1. GaIrS3 (P21/m), at 600 K: r2SCAN+rVV10 upper cut-off frequency enclosing 50% of the integrated spectral thermal conductivity κ(ω) 53 1/cm, upper cut-off frequency enclosing 90% of the integrated spectral thermal conductivity κ(ω) 124 1/cm
2. CaFe2O4-type BaHo2O4: r²SCAN Fröhlich α (electrons) 2.32, stabilisation energy of the electron polaron 152 meV, polaronic electron mass 1.0 mₑ, Fröhlich α (holes) 4.55, binding energy of the hole polaron 309 meV, average longitudinal optical (LO) phonon energy 64 meV
3. CaMg5S6 (C2/m), calculated at 300 K: r²SCAN third-order force as a percentage of the second-order force for classical thermal displacements 18, percentage of the inverse lifetime of heat-carrying phonons due to four-phonon collisions 14
4. NaSrAs (P-62m), calculated at 600 K: r2SCAN+rVV10 third-order force as a percentage of the second-order force for classical thermal displacements 25, percentage of the inverse lifetime of heat-carrying phonons due to four-phonon collisions 14, percentage contribution of tunneling to thermal conductivity 14
5. MgWO4 (P2/c), holes in the valence band: HSE06 + SOC thermopower at 600 K for a doping level of 1e+18 cm⁻³ 739 μV K⁻¹, thermopower at 600 K for a doping level of 1e+19 cm⁻³ 541 μV K⁻¹, thermopower at 600 K for a doping level of 1e+20 cm⁻³ 347 μV K⁻¹, thermopower at 600 K for a doping level of 1e+21 cm⁻³ 180 μV K⁻¹
6. Cu3PSe2S2 (Pmn21), holes in the valence band: HSE06 + SOC thermopower at 300 K for a doping level of 1e+18 cm⁻³ 505 μV K⁻¹, thermopower at 300 K for a doping level of 1e+19 cm⁻³ 311 μV K⁻¹, thermopower at 300 K for a doping level of 1e+20 cm⁻³ 150 μV K⁻¹, thermopower at 300 K for a doping level of 1e+21 cm⁻³ 52 μV K⁻¹
7. CaAg4F6 (P1), electron transport: r2SCAN + SOC (remark: The undoped crystal's own electrons and holes change the coefficient by 10 μV/K or more up to 10¹⁸ per cm³ at 900 K, and the second set's often at heavier doping and lower temperature too. Those values hang on the gap, and on giving electrons and holes the same relaxation time. r2SCAN usually makes a gap too narrow. HSE06 gives these bands a gap of 2.35 eV) thermopower at 600 K for a doping level of 1e+18 cm⁻³ -512 μV K⁻¹, thermopower at 600 K for a doping level of 1e+19 cm⁻³ -316 μV K⁻¹, thermopower at 600 K for a doping level of 1e+20 cm⁻³ -138 μV K⁻¹
8. RbSc5Te8 (C2/m), electrons: HSE06 + SOC thermopower at 300 K for a doping level of 1e+18 cm⁻³ -537 μV K⁻¹, thermopower at 300 K for a doping level of 1e+19 cm⁻³ -342 μV K⁻¹, thermopower at 300 K for a doping level of 1e+20 cm⁻³ -164 μV K⁻¹, thermopower at 300 K for a doping level of 1e+21 cm⁻³ -42 μV K⁻¹
9. SrGaAsO (P63mc), calculated at 600 K: r²SCAN intragranular κ_lat along the a axis (grain size 100 nm) 3.8 W m-1 K-1, intragranular κ_lat along the b axis (grain size 100 nm) 3.8 W m-1 K-1, κ_L along c in a single 100 nm grain 1.8 W m-1 K-1
10. MgZnTe2 (R3m): r2SCAN and r2SCAN+rVV10 high-frequency dielectric constant 6.33, lattice contribution to the permittivity ε_latt 2.55, refractive index 2.51, optical anisotropy Δn 0.052, reflectivity below the band gap 0.186, α_e 18.8 Å³ per formula unit
11. CuSO4 (C2/c), calculated at 600 K: r²SCAN v_median of heat carriers along the axis of largest κ 2.6 km s⁻¹, κ-weighted median phonon lifetime for transport along the most conductive direction 4.4 ps
12. Ca3Al2O6 (I4/mmm), holes in the valence band: HSE06 + SOC (S²σ/τ)_max at T = 300 K 6.2 ×10¹⁰ W/(m K² s), (S²σ/τ)_max at T = 600 K 14 ×10¹⁰ W/(m K² s), (S²σ/τ)_max at T = 900 K 26 ×10¹⁰ W/(m K² s)
13. 2H-AgGaO2: r²SCAN minimum Ga–O interatomic distance 1.99 angstrom, minimum Ag–O interatomic distance 2.10 angstrom
14. Sc5Ge3 (P63/mcm): r²SCAN mean phonon frequency ⟨ω⟩ for Sc atoms 197 1/cm, mean phonon frequency ⟨ω⟩ for Ge atoms 159 1/cm
15. HfAuGa (P-6m2): r2SCAN + SOC (remark: The undoped crystal's own electrons and holes change the coefficient by 10 μV/K or more up to 10²¹ per cm³ at 300 K, up to 10²¹ at 600 K and up to 10²¹ at 900 K, and the second set's often at heavier doping and lower temperature too. Those values, of which some even have their sign reversed, hang on the overlap, and on giving electrons and holes the same relaxation time. HSE06 gives these bands no gap) σ_aa/τ at zero doping and T = 300 K 120 ×10¹⁸ per Ω m s, σ_aa/τ at zero doping and T = 600 K 120 ×10¹⁸ per Ω m s, σ_aa/τ at zero doping and T = 900 K 130 ×10¹⁸ per Ω m s, relaxation-time-normalized electrical conductivity of the undoped crystal parallel to the c axis at 300 K 82 ×10¹⁸ per Ω m s, relaxation-time-normalized electrical conductivity of the undoped crystal parallel to the c axis at 600 K 83 ×10¹⁸ per Ω m s, relaxation-time-normalized electrical conductivity of the undoped crystal parallel to the c axis at 900 K 85 ×10¹⁸ per Ω m s
16. Ba2Cr3As2O2 (I4/mmm): r²SCAN √⟨u_c²⟩ of O at 298 K 0.113 angstrom, √⟨u_⊥c²⟩ of O at 298 K 0.076 angstrom
17. ScNbS4 (C2/m): r2SCAN + SOC (remark: The undoped crystal's own electrons and holes change the coefficient by 10 μV/K or more up to 10²⁰ per cm³ at 300 K, up to 10²⁰ at 600 K and up to 10²⁰ at 900 K, and the second set's often at heavier doping and lower temperature too. Those values, of which some even have their sign reversed, hang on the gap, and on giving electrons and holes the same relaxation time. r2SCAN usually makes a gap too narrow. HSE06 gives these bands a gap of 0.32 eV) intrinsic Seebeck coefficient along the direction of highest electrical conductivity at 300 K -182 μV K⁻¹, intrinsic Seebeck coefficient along the direction of highest electrical conductivity at 600 K -166 μV K⁻¹, intrinsic Seebeck coefficient along the direction of highest electrical conductivity at 900 K -142 μV K⁻¹, undoped Seebeck coefficient along the second-best conducting direction at 300 K 180 μV K⁻¹, undoped Seebeck coefficient along the second-best conducting direction at 600 K 160 μV K⁻¹, undoped Seebeck coefficient along the second-best conducting direction at 900 K 158 μV K⁻¹
18. BaTa2F12 (P1): r²SCAN (remark: signs depend on the cell's orientation) e11 0.16 C/m², e12 -0.06 C/m², e13 0.00 C/m², e14 -0.04 C/m², e15 -0.03 C/m², e16 0.04 C/m²
19. Fe-langasite Sr3Fe3TaSi2O14: r2SCAN+U (remark: without LO-TO splitting) highest-frequency Γ mode without LO–TO splitting 987 1/cm
20. HgCdTe2 (Cm): r2SCAN and r2SCAN+rVV10 static relative permittivity 15.0
21. Ca2NBr (R-3m), holes in the valence band: r2SCAN + SOC (remark: The holes are so heavy that they may hop rather than move in bands, which the calculation assumes) thermopower at 600 K for a doping level of 1e+18 cm⁻³ 907 μV K⁻¹, thermopower at 600 K for a doping level of 1e+19 cm⁻³ 709 μV K⁻¹, thermopower at 600 K for a doping level of 1e+20 cm⁻³ 510 μV K⁻¹, thermopower at 600 K for a doping level of 1e+21 cm⁻³ 312 μV K⁻¹
22. Pb3ZrTi2O9 (Cm): r²SCAN (remark: signs depend on the cell's orientation) lattice-mediated part of the Pockels coefficient r13 -26.9 pm/V, lattice-mediated part of the Pockels coefficient r62 -21.7 pm/V, lattice-mediated part of the Pockels coefficient r33 18.7 pm/V, lattice-mediated part of the Pockels coefficient r53 -17.2 pm/V, lattice-mediated part of the Pockels coefficient r11 -16.1 pm/V, lattice-mediated part of the Pockels coefficient r42 12.0 pm/V
23. AlPS4 (I222): r2SCAN+rVV10 and r2SCAN (remark: signs depend on the cell's orientation) e14 0.00 C/m², e25 -0.06 C/m², e36 -0.04 C/m²
24. Cu2In2Te3S (C2), holes: r2SCAN + SOC (remark: The undoped crystal's own electrons and holes change the coefficient by 10 μV/K or more up to 10¹⁸ per cm³ at 600 K and up to 10¹⁹ at 900 K, and the second set's often at heavier doping and lower temperature too. Those values, of which some even have their sign reversed, hang on the gap, and on giving electrons and holes the same relaxation time. r2SCAN usually makes a gap too narrow. HSE06 gives these bands a gap of 0.85 eV) thermopower at 600 K for a doping level of 1e+18 cm⁻³ 138 μV K⁻¹, thermopower at 600 K for a doping level of 1e+19 cm⁻³ 375 μV K⁻¹, thermopower at 600 K for a doping level of 1e+20 cm⁻³ 206 μV K⁻¹, thermopower at 600 K for a doping level of 1e+21 cm⁻³ 88 μV K⁻¹
25. TiAs (P63/mmc): r²SCAN ω_p 2.6 eV, v_F,rms 0.31 ×10⁶ m/s, logarithmic moment ω_ln of the Eliashberg function 22 meV, root-mean-square phonon energy ħω_2 weighted by electron–phonon coupling 26 meV, EPC constant λ × second moment of the phonon energy ⟨ω²⟩ 130 meV², phonon energy at which the cumulative electron-phonon coupling λ(ω) reaches half its total 26 meV
26. BaLaMnNbO6 (P1): r2SCAN+U and HSE06 peak electromechanical coupling k² of the shear thickness mode 3.0 %, largest effective e_31 of a substrate-clamped film 0.84 C/m², highest figure of merit for piezoelectric energy harvesting 2.2 GPa
27. PdSiS3 (C2/m), calculated at 600 K: r2SCAN+rVV10 a-axis phonon thermal conductivity κ_ph 0.69 W m-1 K-1, κ_ph ∥ b 23 W m-1 K-1, phonon thermal conductivity parallel to c 0.96 W m-1 K-1
28. SrSnB2S6 (R-3): r²SCAN √⟨u_c²⟩ of Sr at 298 K 0.115 angstrom, √⟨u_⊥c²⟩ of Sr at 298 K 0.138 angstrom, √⟨u_c²⟩ of Sn at 298 K 0.121 angstrom, √⟨u_⊥c²⟩ of Sn at 298 K 0.097 angstrom, √⟨u_c²⟩ of B at 298 K 0.129 angstrom, √⟨u_⊥c²⟩ of B at 298 K 0.101 angstrom
29. MnNb4O12 (P1), calculated at 600 K: r2SCAN+U upper cut-off frequency enclosing 50% of the integrated spectral thermal conductivity κ(ω) 61 1/cm, upper cut-off frequency enclosing 90% of the integrated spectral thermal conductivity κ(ω) 144 1/cm
30. Ba5Nb3O3F20 (P63/m): r²SCAN (remark: without LO-TO splitting) highest-frequency Γ mode without LO–TO splitting 912 1/cm
31. Sr3GeO (Pnma): r2SCAN+rVV10 Sr a-axis RMS displacement at 298 K 0.113 angstrom, Sr rms displacement from equilibrium along b, ⟨u_b²⟩^(1/2), at 298 K 0.109 angstrom, √⟨u_c²⟩ of Sr at 298 K 0.109 angstrom, Ge a-axis RMS displacement at 298 K 0.111 angstrom, Ge rms displacement from equilibrium along b, ⟨u_b²⟩^(1/2), at 298 K 0.106 angstrom, √⟨u_c²⟩ of Ge at 298 K 0.106 angstrom
32. ZnMnIn4S8 (Cm), calculated at 600 K: r2SCAN+rVV10 upper cut-off frequency enclosing 50% of the integrated spectral thermal conductivity κ(ω) 44 1/cm, upper cut-off frequency enclosing 90% of the integrated spectral thermal conductivity κ(ω) 91 1/cm